a-Si3N4 with 4.3 NH2/nm² and 4.3 NH/nm², etch step (*N)2(*NH)SiF + HF(g) + HF(g) → (*N)(*NH)SiF2 + *NH + HF(g) (HF breaking the Si-N back bond (to *N), with a second HF as the proton's relay), at the Si that starts bonded to F at 1.61, N at 1.70, N at 1.78 and N at 1.82 Å, whose 1.78 Å bond breaks, 1.16 nm² cell by rev-vdW-DF2//r2SCAN+rVV10 (remark: not checked against measurements; a proton is already shared or passed in the adsorbed state; one patch of a glass that a learned potential made; one site of one small amorphous model; the surface is metastable, as it has a lower form) → combined adsorption energy E_ads of both molecules in the pre-reaction complex (negative if favourable) -1.74 eV
α-cristobalite SiO2(101) slab terminated by 4.9 single Si–OH groups per nm² of surface, etch step (*CH2)Si(CH3)3 + HF(g) + H2O(g) → *CH3 + H2O(g) + SiF(CH3)3(g) (HF breaking the last Si-C back bond, with H2O as the proton's relay), 1.63 nm² cell by HSE06-D3(BJ)//r2SCAN+rVV10 with a ωB97M-V cluster correction (remark: not checked against measurements) → combined adsorption energy E_ads of both molecules in the pre-reaction complex (negative if favourable) -1.31 eV, reaction energy from separated reactants to separated products -1.25 eV, energy of reaction from infinitely separated reactants to surface-bound products prior to desorption -2.04 eV, total desorption energy of the two gaseous products 0.79 eV